Simulation summary

formula  space group  system  method  remark  defect formation energy with EF halfway between the VBM and CBM [eV]
monoclinic MgTi2O2(PO4)2  #14  F_O, Wyck. 4e, frac. coords 0.23 0.16 1.0, defect's lowest-energy growth limit  r²SCAN with HSE06 band edges  further charges may be stable; Its formation energy is below zero at every Fermi level, so either the crystal takes up this defect in bulk, or a competing phase that would limit it isn't listed  -1.28